Relaxed structures from a DFT study of Na on Al's site in InAl3P4 (P-43m)

They can include metastable forms and reference structures, such as a clean host or a free molecule. Learned potentials proposed many of the starting structures, and made any amorphous part.

A periodic cell (Al17In6NaP24, charge -2), relaxed in r2SCAN:
48
Lattice="-5.5794 -5.5794 5.5794 -5.5794 5.5794 5.5794 -5.5794 0 -11.1589" pbc="T T T"
P -7.045 -1.447 -9.69
Al -8.421 -0.042 -8.315
P -9.736 -1.509 -6.99
P -7.19 1.328 -6.942
Al -8.335 -2.848 -5.569
In -5.609 -0.006 -5.601
Al -8.406 2.732 -5.585
P -9.558 -4.244 -4.208
P -7.02 -1.465 -4.106
P -9.726 1.447 -4.095
Na -11.17 -2.76 -2.786
Al -5.587 -2.786 -2.775
Al -8.33 0.024 -2.756
Al -2.791 -0.001 -2.789
Al -11.163 2.782 -2.79
P -7.024 -4.139 -1.452
P -12.596 1.445 -1.482
P -6.989 1.504 -1.465
P -9.692 4.127 -1.473
P -4.128 -1.451 -1.447
P -9.52 -1.343 -1.343
Al -8.328 -2.757 0.018
In -16.705 -0.003 0.017
In -11.123 -0.012 -0.025
In -5.598 0.001 0.004
Al -8.372 2.803 -0.014
P -9.681 -4.141 1.433
P -12.585 -1.504 1.41
P -7.031 4.132 1.446
P -7.019 -1.443 1.507
P -4.137 1.438 1.453
P -9.71 1.488 1.464
Al -11.132 -2.788 2.737
Al -13.901 -0.038 2.735
Al -5.612 -2.79 2.842
Al -8.371 0.035 2.79
Al -5.577 2.792 2.773
P -7.062 -4.14 4.15
P -9.722 -1.446 4.071
P -7.032 1.489 4.116
P -4.139 4.109 4.104
Al -8.414 -2.755 5.564
In -11.141 0.001 5.571
In -5.613 -0.01 5.599
Al -8.368 2.803 5.596
P -7.219 -1.335 6.918
P -9.753 1.504 7.045
Al -8.411 0.025 8.336

A periodic cell (Al17In6NaP24), relaxed in r2SCAN with forces of up to 0.11 eV/Å left:
48
Lattice="-5.5794 -5.5794 5.5794 -5.5794 5.5794 5.5794 -5.5794 0 -11.1589" pbc="T T T"
P -7.059 -1.423 -9.673
P -9.745 -1.486 -6.984
P -7.276 1.367 -6.903
Al -8.28 -2.764 -5.608
In -5.592 0.052 -5.606
In -11.179 -5.531 -5.536
Al -8.471 2.813 -5.545
P -9.462 -4.23 -4.256
P -6.996 -1.437 -4.112
P -9.758 1.444 -4.082
Na -11.145 -2.775 -2.766
Al -5.576 -2.788 -2.774
Al -2.802 -0.011 -2.78
Al -8.298 0.061 -2.798
Al -11.169 2.825 -2.784
P -12.579 1.441 -1.49
P -7.007 1.521 -1.463
P -9.708 4.155 -1.463
P -7.005 -4.129 -1.433
P -4.135 -1.453 -1.439
P -9.446 -1.325 -1.314
In -11.146 -0.026 -0.025
In -5.617 0.003 -0.008
Al -8.383 2.812 -0.009
Al -8.285 -2.797 0.06
P -9.679 -4.131 1.447
P -12.601 -1.485 1.426
P -7.015 -1.436 1.516
P -9.702 1.469 1.458
P -4.174 1.452 1.458
P -7.049 4.127 1.458
Al -11.135 -2.788 2.748
Al -13.873 -0.025 2.804
Al -8.381 0.01 2.8
Al -2.885 -0.021 2.81
Al -5.61 2.792 2.798
Al -5.621 -2.79 2.851
P -9.739 -1.441 4.087
P -7.062 1.469 4.143
P -4.181 4.145 4.126
P -7.084 -4.128 4.15
Al -8.466 -2.792 5.55
In -11.136 -0.003 5.608
In -5.625 -0.028 5.623
Al -8.381 2.813 5.608
P -7.284 -1.355 6.934
P -9.752 1.518 7.061
Al -8.453 0.053 8.376

A periodic cell (Al17In6NaP24, atomic moments summing to 1 μB), relaxed in r2SCAN:
48
Lattice="-5.5794 -5.5794 5.5794 -5.5794 5.5794 5.5794 -5.5794 0 -11.1589" pbc="T T T"
P -7.051 -1.442 -9.684
P -9.741 -1.508 -6.99
P -7.271 1.335 -6.929
Al -8.285 -2.793 -5.605
In -5.569 0.034 -5.627
Al -8.455 2.787 -5.552
In -11.169 -5.54 -5.532
In -11.179 -0.028 -5.547
P -9.474 -4.235 -4.222
P -6.99 -1.445 -4.134
P -9.742 1.441 -4.09
Na -11.168 -2.771 -2.791
Al -2.79 -0.022 -2.79
Al -8.284 0.056 -2.817
Al -11.16 2.807 -2.789
P -6.997 -4.146 -1.452
P -4.122 -1.466 -1.452
P -12.578 1.442 -1.489
P -6.991 1.507 -1.471
P -9.688 4.136 -1.477
P -9.447 -1.333 -1.346
Al -8.283 -2.81 0.034
In -11.141 -0.03 -0.036
In -5.605 -0.012 -0.017
Al -8.37 2.798 -0.02
P -9.67 -4.141 1.433
P -12.58 -1.509 1.411
P -9.7 1.463 1.44
P -7.02 -1.44 1.498
P -4.163 1.434 1.455
P -7.036 4.115 1.453
Al -11.119 -2.798 2.742
Al -5.625 -2.795 2.837
Al -13.856 -0.052 2.781
Al -2.884 -0.055 2.797
Al -8.372 0.021 2.79
Al -11.148 2.784 2.788
Al -5.594 2.785 2.793
P -7.071 -4.138 4.146
P -9.722 -1.443 4.079
P -7.043 1.463 4.139
P -4.17 4.135 4.135
Al -8.46 -2.811 5.544
In -11.133 -0.012 5.596
Al -8.37 2.798 5.601
P -7.299 -1.328 6.918
P -9.75 1.51 7.053
Al -8.456 0.058 8.396

A periodic cell (Al17In6NaP24, charge +2), relaxed in r2SCAN with forces of up to 0.20 eV/Å left:
48
Lattice="-5.5794 -5.5794 5.5794 -5.5794 5.5794 5.5794 -5.5794 0 -11.1589" pbc="T T T"
P -6.967 1.52 -7.108
Al -8.492 -2.695 -5.651
Al -8.494 2.778 -5.675
In -5.732 -0.148 -5.44
P -9.916 1.371 -4.263
P -9.78 -4.073 -4.109
P -7.191 -1.501 -4.066
P -11.181 -2.677 -2.904
Al -8.496 0.083 -2.868
Al -11.202 2.841 -2.886
Al -5.594 -2.761 -2.811
Al -2.804 0.07 -2.826
P -7.04 -4.097 -1.483
P -9.775 -1.468 -1.51
P -4.164 -1.366 -1.519
P -12.672 1.532 -1.503
P -7.111 1.491 -1.52
P -9.754 4.159 -1.511
Na -9.775 -4.217 -1.338
In -11.261 0.025 -0.071
In -5.534 0.158 -0.063
Al -8.412 2.837 -0.053
Al -8.238 -2.649 0.081
P -12.665 -1.514 1.329
P -9.725 -4.082 1.411
P -1.534 -1.397 1.412
P -6.989 -1.268 1.449
P -9.789 1.497 1.351
P -4.051 1.659 1.383
P -7.086 4.157 1.428
Al -11.201 -2.775 2.739
Al -13.857 -0.075 2.678
Al -8.434 0.131 2.733
Al -2.85 0.097 2.722
Al -5.571 -2.671 2.763
Al -5.62 2.829 2.753
P -9.772 -1.363 4.013
P -7.042 -4.005 4.07
P -7.076 1.5 4.094
P -4.248 -1.294 4.166
Al -8.333 -2.552 5.448
In -5.681 -5.52 5.534
Al -8.403 2.872 5.478
In -11.203 0.001 5.559
In -6.154 -0.273 5.748
P -9.783 1.57 6.923
Al -8.529 0.225 8.336
P -9.731 -1.369 9.623

A periodic cell (Al17In6NaP24, charge +4), relaxed in r2SCAN with forces of up to 0.22 eV/Å left:
48
Lattice="-5.5794 -5.5794 5.5794 -5.5794 5.5794 5.5794 -5.5794 0 -11.1589" pbc="T T T"
P -6.962 1.56 -7.145
Al -8.384 2.863 -5.668
Al -8.441 -2.702 -5.581
In -5.731 -0.129 -5.444
P -9.737 1.52 -4.159
P -9.808 -4.045 -4.11
P -7.162 -1.485 -4.049
P -11.217 -2.635 -2.941
Al -2.837 0.021 -2.855
Al -5.596 -2.781 -2.795
Al -8.44 0.053 -2.823
Al -5.653 2.789 -2.848
Al -11.209 2.877 -2.836
P -7.054 -4.098 -1.473
P -9.805 -1.463 -1.537
P -4.165 -1.398 -1.501
P -7.108 1.487 -1.494
P -9.761 4.173 -1.485
Na -9.8 -4.179 -1.358
P -12.65 1.547 -1.446
In -11.222 0.03 -0.05
In -5.604 0.072 -0.074
Al -8.435 2.814 -0.051
In -0.098 0.048 -0.012
Al -8.272 -2.677 0.08
P -9.746 -4.089 1.416
P -12.631 -1.457 1.362
P -1.506 -1.423 1.406
P -9.775 1.485 1.385
P -4.153 1.548 1.441
P -7.119 4.143 1.403
P -7.035 -1.305 1.457
Al -5.627 -2.687 2.73
Al -13.879 -0.063 2.703
Al -8.454 0.071 2.729
Al -2.77 0.081 2.687
Al -5.673 2.87 2.729
P -7.038 -4.086 4.037
P -9.807 -1.38 4.034
P -4.127 -1.39 4.066
P -7.149 1.518 4.082
Al -8.708 -3.017 5.215
In -5.439 0.269 5.317
Al -8.43 2.877 5.538
In -11.242 -0.006 5.573
P -9.802 1.539 6.945
Al -8.734 0.389 8.62
P -9.76 -1.402 9.66

A periodic cell (Al17In6NaP24, charge -1, atomic moments summing to 0.5 μB), relaxed in r2SCAN with forces of up to 0.12 eV/Å left:
48
Lattice="-5.5794 -5.5794 5.5794 -5.5794 5.5794 5.5794 -5.5794 0 -11.1589" pbc="T T T"
In -5.585 0.004 -11.151
P -7.049 -1.443 -9.686
P -9.738 -1.501 -6.993
P -7.207 1.367 -6.962
Al -8.284 -2.798 -5.616
In -5.61 0.018 -5.62
Al -8.43 2.753 -5.579
P -9.458 -4.285 -4.284
P -6.998 -1.463 -4.116
P -9.733 1.433 -4.102
Na -11.114 -2.812 -2.846
Al -8.307 0.033 -2.789
Al -2.79 -0.018 -2.797
Al -11.15 2.795 -2.803
P -7.01 -4.142 -1.451
P -4.127 -1.461 -1.452
P -12.577 1.436 -1.507
P -6.991 1.505 -1.477
P -9.696 4.135 -1.474
P -9.483 -1.367 -1.359
Al -8.299 -2.786 0.033
In -11.131 -0.038 -0.048
In -5.603 -0.006 -0.01
Al -8.371 2.797 -0.023
P -9.673 -4.153 1.423
P -12.584 -1.514 1.402
P -4.142 1.438 1.443
P -9.705 1.462 1.439
P -7.032 4.119 1.439
P -7.013 -1.447 1.505
Al -11.121 -2.801 2.729
Al -5.61 -2.797 2.84
Al -13.863 -0.058 2.773
Al -8.37 0.022 2.785
Al -2.857 -0.034 2.825
Al -11.149 2.776 2.793
Al -5.583 2.783 2.771
P -7.074 -4.139 4.139
P -9.725 -1.449 4.064
P -7.038 1.478 4.118
P -4.148 4.117 4.104
Al -8.436 -2.77 5.547
In -11.132 -0.01 5.58
In -5.623 -0.023 5.599
Al -8.369 2.799 5.593
P -7.232 -1.367 6.93
P -9.748 1.504 7.044
Al -8.423 0.029 8.341

A periodic cell (Al17In6NaP24, charge +1, atomic moments summing to 0.5 μB), relaxed in r2SCAN with forces of up to 0.17 eV/Å left:
48
Lattice="-5.5794 -5.5794 5.5794 -5.5794 5.5794 5.5794 -5.5794 0 -11.1589" pbc="T T T"
P -7.049 -1.416 -9.614
P -7.355 1.202 -6.719
In -5.452 0.034 -5.632
Al -8.278 -2.722 -5.507
Al -8.503 2.779 -5.473
In -11.189 -5.394 -5.356
P -6.843 -1.447 -4.165
P -9.787 1.418 -4.022
P -9.517 -3.754 -3.718
Al -8.257 -0.045 -2.914
Al -5.589 2.763 -2.868
Na -11.906 -2.723 -2.802
Al -2.756 -0.013 -2.792
Al -11.188 2.803 -2.716
P -9.474 -1.84 -1.84
P -4.078 -1.479 -1.487
P -7.006 1.41 -1.511
P -9.627 4.136 -1.503
P -12.618 1.432 -1.402
P -15.339 -1.348 -1.321
In -11.101 -0.211 -0.199
Al -8.228 -2.884 -0.055
Al -8.315 2.769 -0.058
In -5.536 -0.007 -0.028
P -9.661 1.348 1.302
P -9.626 -4.104 1.426
P -12.616 -1.463 1.397
P -7.031 -1.437 1.406
P -7.019 4.121 1.436
P -4.149 1.47 1.507
Al -8.358 -0.009 2.745
Al -11.062 2.716 2.731
Al -5.666 -2.778 2.807
Al -13.806 0.036 2.847
Al -5.604 2.849 2.84
Al -2.908 -0.06 2.867
P -9.741 -1.474 4.023
P -12.421 1.396 4.148
P -7.055 1.474 4.107
P -7.06 -4.11 4.18
P -4.191 -1.545 4.187
Al -8.501 -2.796 5.519
In -11.042 -0.054 5.622
In -5.576 0.023 5.569
Al -8.34 2.821 5.596
P -7.471 -1.096 6.738
P -9.75 1.556 7.06
Al -8.502 0.126 8.439

A periodic cell (Al17In6NaP24, charge +1, atomic moments summing to 1.4 μB), relaxed in r2SCAN:
48
Lattice="-5.5794 -5.5794 5.5794 -5.5794 5.5794 5.5794 -5.5794 0 -11.1589" pbc="T T T"
P -7.043 -1.454 -9.692
P -7.326 1.181 -6.768
Al -8.32 -2.789 -5.578
In -11.13 0.026 -5.601
In -5.48 -0.027 -5.566
In -11.172 -5.559 -5.547
Al -8.463 2.812 -5.506
P -9.556 -4.209 -4.186
P -7.005 -1.445 -4.128
P -9.743 1.442 -4.07
Na -11.377 -2.767 -2.751
Al -8.302 0.037 -2.799
Al -2.781 -0.014 -2.791
Al -11.175 2.804 -2.772
P -6.999 -4.131 -1.459
P -4.116 -1.458 -1.464
P -12.603 1.454 -1.462
P -6.996 1.484 -1.46
P -9.669 4.115 -1.482
P -9.512 -1.354 -1.355
Al -8.295 -2.806 0.02
In -11.152 -0.008 -0.018
In -5.58 -0.012 -0.017
Al -8.351 2.792 -0.012
P -12.588 -1.483 1.428
P -9.692 1.465 1.437
P -7.029 4.126 1.45
P -9.664 -4.118 1.452
P -7.018 -1.431 1.475
P -4.14 1.45 1.46
Al -11.14 -2.796 2.758
Al -5.625 -2.793 2.806
Al -2.885 -0.081 2.767
Al -13.879 -0.024 2.791
Al -8.366 0.017 2.775
Al -11.139 2.783 2.787
Al -5.594 2.796 2.783
P -7.049 -4.138 4.134
P -9.725 -1.432 4.072
P -7.049 1.473 4.122
P -4.145 4.127 4.131
P -4.162 -1.515 4.157
Al -8.458 -2.825 5.509
In -11.148 -0.009 5.575
Al -8.373 2.804 5.585
P -7.342 -1.207 6.796
P -9.752 1.502 7.025
Al -8.463 0.085 8.409

A periodic cell (Al17In6NaP24, charge +3, atomic moments summing to 0.4 μB), relaxed in r2SCAN with forces of up to 0.15 eV/Å left:
48
Lattice="-5.5794 -5.5794 5.5794 -5.5794 5.5794 5.5794 -5.5794 0 -11.1589" pbc="T T T"
P -6.972 1.549 -7.133
Al -8.438 2.821 -5.677
Al -8.455 -2.693 -5.626
In -5.736 -0.133 -5.449
P -9.804 1.46 -4.215
P -9.788 -4.047 -4.124
P -7.174 -1.489 -4.056
P -11.199 -2.63 -2.951
Al -2.829 0.037 -2.854
Al -11.188 2.862 -2.867
Al -5.591 -2.769 -2.806
Al -8.457 0.084 -2.846
Al -5.643 2.802 -2.85
P -7.045 -4.095 -1.479
P -9.784 -1.453 -1.536
P -4.163 -1.385 -1.508
P -12.641 1.55 -1.47
P -7.103 1.494 -1.505
P -9.753 4.176 -1.501
Na -9.807 -4.19 -1.367
In -11.229 0.029 -0.059
In -5.582 0.099 -0.07
Al -8.421 2.831 -0.053
In -0.103 0.054 -0.019
Al -8.261 -2.663 0.071
P -12.649 -1.479 1.337
P -9.741 -4.079 1.407
P -1.521 -1.41 1.416
P -9.772 1.493 1.371
P -4.116 1.583 1.416
P -7.098 4.138 1.424
P -7.022 -1.294 1.457
Al -5.593 -2.672 2.749
Al -13.864 -0.061 2.687
Al -8.433 0.109 2.74
Al -2.811 0.085 2.715
Al -5.641 2.842 2.756
P -7.035 -4.064 4.035
P -9.796 -1.364 4.019
P -4.18 -1.34 4.115
P -7.101 1.505 4.1
Al -8.574 -2.861 5.288
Al -8.411 2.871 5.508
In -5.809 -0.064 5.624
In -11.23 -0.005 5.574
P -9.795 1.557 6.932
Al -8.648 0.34 8.515
P -9.748 -1.379 9.648

A periodic cell (Al17In6NaP24, atomic moments summing to 1 μB), relaxed in r2SCAN:
48
Lattice="-5.5794 -5.5794 5.5794 -5.5794 5.5794 5.5794 -5.5794 0 -11.1589" pbc="T T T"
In -5.587 0.019 -11.099
P -7.244 1.337 -6.954
Al -8.34 -2.846 -5.584
In -5.589 -0.001 -5.647
Al -8.459 2.749 -5.576
P -9.578 -4.196 -4.17
P -7.006 -1.477 -4.153
P -9.754 1.418 -4.101
Al -8.282 0.039 -2.848
Al -2.803 -0.042 -2.798
Al -11.184 2.775 -2.797
Na -11.176 -2.631 -2.711
P -7.017 -4.171 -1.472
P -4.133 -1.489 -1.461
P -12.612 1.423 -1.489
P -7.005 1.475 -1.472
P -9.704 4.104 -1.493
P -9.395 -1.262 -1.247
Al -8.28 -2.861 0.047
In -11.196 -0.019 -0.002
In -5.605 -0.035 -0.02
Al -8.383 2.782 -0.03
P -9.698 -4.168 1.427
P -12.616 -1.526 1.415
P -9.704 1.444 1.44
P -7.048 4.093 1.445
P -7.023 -1.465 1.492
P -1.488 -1.467 1.469
P -4.176 1.41 1.454
Al -11.144 -2.816 2.735
Al -13.917 -0.046 2.748
Al -5.627 -2.826 2.83
Al -2.873 -0.064 2.802
Al -8.383 -0.012 2.785
Al -11.163 2.768 2.782
Al -5.607 2.765 2.789
P -7.075 -4.171 4.138
P -9.738 -1.473 4.072
P -4.161 -1.533 4.15
P -7.058 1.435 4.131
P -4.189 4.111 4.136
Al -8.473 -2.854 5.529
In -11.158 -0.038 5.574
In -5.589 -0.047 5.579
Al -8.383 2.774 5.594
P -7.33 -1.317 6.864
P -9.764 1.471 7.035
Al -8.48 0.027 8.394

A periodic cell (Al35In12NaP48, charge -2), relaxed in r2SCAN:
96
Lattice="5.5794 11.1589 5.5794 5.5794 5.5794 -11.1589 -5.5794 11.1589 -5.5794" pbc="T T T"
Al 0.001 13.961 -13.949
P 4.107 12.622 -12.621
P 1.451 15.301 -12.621
In 0.01 11.166 -11.172
Al 2.774 13.953 -11.176
In -0.048 16.756 -11.182
In 5.571 22.327 -11.157
In 5.534 11.14 -11.141
Al 2.824 19.564 -11.148
P 3.964 9.794 -9.803
P 1.431 12.652 -9.716
P -1.466 15.274 -9.693
P 4.129 15.27 -9.714
P 1.462 18.19 -9.725
P 4.157 20.859 -9.672
Na 5.589 8.367 -8.356
Al -2.771 11.146 -8.373
Al 2.751 11.161 -8.415
Al 5.58 13.924 -8.374
Al 0.001 13.963 -8.391
Al 2.782 16.728 -8.393
Al 8.38 16.723 -8.354
Al -0.001 19.514 -8.393
Al 5.583 19.515 -8.37
Al 2.791 22.318 -8.373
Al 8.363 22.311 -8.364
P -1.416 12.612 -7.085
P 4.112 18.181 -7.051
P 7.006 20.851 -7.065
P 1.45 9.692 -7.036
P 4.118 12.59 -7.05
P 1.465 15.277 -7.04
P 7.033 15.264 -7.032
P 9.696 18.184 -7.02
P 1.453 20.853 -7.046
P 4.116 23.782 -7.039
P 3.939 6.925 -6.941
P 7.211 9.818 -6.928
In 0 5.571 -5.566
Al 2.743 8.312 -5.559
Al -2.779 8.363 -5.583
In -0.01 11.144 -5.595
In 5.619 11.146 -5.596
In -5.535 11.169 -5.565
Al -2.749 13.896 -5.596
Al 2.794 13.92 -5.595
Al 8.385 13.949 -5.565
In 0.007 16.729 -5.583
In 5.575 16.731 -5.583
Al 2.798 19.523 -5.59
Al 8.339 19.556 -5.587
P -3.95 12.505 -4.225
P 1.427 7.009 -4.067
P -1.409 9.653 -4.128
P 4.124 9.687 -4.15
P 1.453 12.599 -4.131
P 7.03 12.63 -4.104
P -1.44 15.278 -4.128
P 4.116 15.263 -4.136
P 9.703 15.297 -4.12
P 1.477 18.18 -4.135
P 7.027 18.174 -4.128
P 4.137 20.854 -4.141
Al -0.002 2.777 -2.766
Al 2.776 5.547 -2.772
Al -0.003 8.341 -2.766
Al -2.751 11.125 -2.834
Al 2.783 11.121 -2.81
Al -0.002 13.935 -2.792
Al 5.547 13.917 -2.781
Al 2.797 16.718 -2.79
Al -2.741 16.752 -2.752
Al 0.042 19.54 -2.806
Al 5.589 19.515 -2.794
Al 8.321 16.698 -2.747
P 4.124 7.027 -1.463
P -1.452 12.605 -1.459
P 4.091 12.582 -1.458
P -1.408 18.247 -1.466
P 4.125 18.18 -1.461
P 1.475 20.851 -1.473
P 1.451 4.105 -1.427
P 1.461 9.686 -1.445
P 6.976 15.226 -1.445
P 1.45 15.278 -1.449
Al 2.787 8.344 0.009
In 0.003 11.158 -0.006
In 5.582 11.155 -0.004
Al 2.785 13.939 0.005
Al 8.359 13.944 0.01
P 1.462 7.01 1.461
P 4.129 9.694 1.45
P 1.467 12.597 1.462
P 7.034 12.602 1.467
P 4.118 15.268 1.465
P 1.46 18.197 1.457

A periodic cell (Al35In12NaP48, atomic moments summing to 1 μB), relaxed in r2SCAN:
96
Lattice="5.5794 11.1589 5.5794 5.5794 5.5794 -11.1589 -5.5794 11.1589 -5.5794" pbc="T T T"
Al 2.788 11.165 -13.942
Al -0.004 13.964 -13.948
P 4.121 12.61 -12.597
P 1.462 15.297 -12.621
In 5.559 5.607 -11.164
In -0.004 11.18 -11.172
Al 2.79 13.957 -11.162
In 5.545 11.133 -11.105
In 0.024 16.743 -11.146
Al 2.86 19.546 -11.122
P 3.973 9.748 -9.752
P 7.042 12.607 -9.693
P 1.426 12.661 -9.718
P -1.483 15.299 -9.703
P 4.131 15.284 -9.709
P 1.472 18.21 -9.705
P 4.162 20.883 -9.667
P 7.043 23.794 -9.692
Al -2.781 11.175 -8.379
Al 2.746 11.183 -8.41
Al 5.582 13.944 -8.373
Al 0.005 13.988 -8.393
Al 2.794 16.735 -8.377
Al 5.585 19.525 -8.367
Al 2.783 22.326 -8.371
Na 5.591 8.26 -8.3
P -1.427 12.635 -7.079
P 4.111 12.612 -7.059
P 7.003 20.878 -7.064
P 1.426 9.73 -7.045
P 1.462 15.292 -7.04
P 7.03 15.284 -7.036
P 4.115 18.197 -7.049
P 9.681 18.216 -7.033
P 1.449 20.87 -7.04
P 4.109 23.797 -7.043
P 7.247 9.816 -6.919
P 3.833 6.83 -6.834
Al -2.787 8.38 -5.571
In -0.009 11.183 -5.583
In 5.586 11.159 -5.62
Al 2.789 13.94 -5.593
Al -2.722 13.988 -5.623
Al 8.369 13.956 -5.585
In 5.561 16.735 -5.592
In 0.023 16.762 -5.586
Al 2.794 19.538 -5.591
Al 8.32 19.568 -5.595
Al 2.7 8.418 -5.534
P -3.876 12.459 -4.284
P 1.418 7.024 -4.096
P -1.405 9.674 -4.132
P 4.129 9.713 -4.142
P 1.462 12.617 -4.123
P 7.031 12.624 -4.127
P -1.42 15.306 -4.13
P 4.109 15.279 -4.135
P 9.696 15.296 -4.126
P 1.476 18.213 -4.123
P 7.001 18.2 -4.142
P 4.123 20.875 -4.137
Al -0.003 2.798 -2.779
Al 2.777 5.591 -2.776
Al -0.003 8.358 -2.754
Al 5.579 8.375 -2.799
Al -2.707 11.12 -2.775
Al 2.786 11.148 -2.795
Al 5.54 13.924 -2.804
Al 0.014 13.956 -2.789
Al 2.787 16.736 -2.791
Al 8.264 16.682 -2.825
Al -2.725 16.778 -2.783
Al 5.567 19.537 -2.794
Al 0.03 19.558 -2.794
P 4.127 7.045 -1.461
P 4.101 12.607 -1.454
P -1.41 18.246 -1.453
P 4.109 18.205 -1.463
P 1.474 20.887 -1.453
P 1.444 4.139 -1.44
P 1.467 9.696 -1.447
P -1.426 12.619 -1.446
P 6.966 15.247 -1.45
P 1.458 15.291 -1.446
Al 2.793 8.36 0.011
In 0.019 11.157 0.006
In 5.576 11.167 -0.001
Al 2.786 13.95 0.008
Al 8.352 13.956 -0.005
In 5.551 16.747 0.002
In 0.008 16.758 0.008
P 4.13 9.706 1.457
P 1.466 12.612 1.466
P 7.029 12.627 1.46
P 4.116 15.285 1.463
Al 2.796 11.154 2.796

A periodic cell (Al35In12NaP48, charge +2), relaxed in r2SCAN:
96
Lattice="5.5794 11.1589 5.5794 5.5794 5.5794 -11.1589 -5.5794 11.1589 -5.5794" pbc="T T T"
P 1.442 18.203 -15.195
P 4.127 12.601 -12.592
P 1.431 15.291 -12.594
P 4.06 23.753 -12.638
Na 1.431 18.035 -12.436
Al 2.84 8.549 -11.234
Al 2.805 13.962 -11.177
In 5.611 16.723 -11.118
Al 2.941 19.593 -10.999
In 5.016 10.844 -10.883
In -0.152 16.552 -10.926
P 6.838 12.462 -9.751
P 1.39 12.686 -9.732
P 4.118 15.285 -9.692
P 1.452 18.176 -9.662
P 4.192 20.958 -9.632
P -1.635 15.193 -9.54
Al 2.833 5.63 -8.425
Al 0.016 8.404 -8.399
P 5.617 8.449 -8.42
Al 8.306 11.155 -8.427
Al 2.733 11.311 -8.408
Al 5.592 13.945 -8.382
Al 8.357 16.751 -8.354
Al 5.568 25.123 -8.385
Al -0.043 13.938 -8.283
Al 2.807 16.724 -8.329
Al 5.601 19.531 -8.342
Al 2.756 22.349 -8.335
P 4.257 7.079 -7.057
P 1.537 9.727 -7.115
P 7.015 20.948 -7.066
P 7.024 9.63 -7.016
P -1.518 12.603 -6.977
P 4.13 12.627 -7.047
P 1.441 15.287 -7.006
P 7.026 15.298 -7.035
P 4.125 18.221 -7.02
P 9.695 18.251 -7.031
P 1.439 20.871 -7.015
P 4.095 23.823 -7.037
In -0.013 5.606 -5.593
Al 2.84 8.425 -5.588
In 0.067 11.188 -5.61
In 5.544 11.158 -5.572
Al -2.842 14.016 -5.559
Al 2.805 13.977 -5.562
Al 8.35 13.952 -5.596
In -0.012 16.756 -5.552
In 5.642 16.812 -5.572
In 11.116 16.773 -5.578
Al 2.778 19.542 -5.562
In 5.533 22.349 -5.592
P 1.496 7.04 -4.162
P -1.354 9.629 -4.194
P 4.133 9.712 -4.093
P 1.483 12.628 -4.109
P 7.028 12.613 -4.139
P -1.465 15.281 -4.107
P 4.166 15.329 -4.138
P 9.696 15.288 -4.144
P 1.445 18.217 -4.103
P 7.147 18.331 -4.147
P 4.113 20.89 -4.12
Al -0.003 2.822 -2.786
Al -2.79 5.645 -2.821
Al 0.045 8.317 -2.758
Al -2.631 11.023 -2.85
Al 2.796 11.168 -2.756
Al 0.019 13.965 -2.787
Al 5.594 13.98 -2.797
Al 2.798 16.752 -2.804
Al -0.045 19.532 -2.786
Al 2.756 22.33 -2.795
Al 2.659 5.599 -2.661
Al 5.566 8.366 -2.748
P 4.131 12.648 -1.457
P 1.466 15.301 -1.458
P 7.062 15.353 -1.478
P 4.139 18.223 -1.495
P 4.091 7.033 -1.427
P 1.457 9.695 -1.44
P -1.418 12.611 -1.435
P 1.419 20.893 -1.448
P 1.27 4.175 -1.303
Al 2.688 8.285 0.035
In 5.513 11.132 0.014
Al 8.296 13.938 -0.007
Al 2.8 13.975 0.005
In 0.015 16.787 -0.041
Al 2.784 19.537 -0.049
P 1.452 18.244 1.426
P 4.048 9.667 1.462
P 1.47 12.641 1.468
P 6.981 12.607 1.452
P 4.123 15.319 1.452
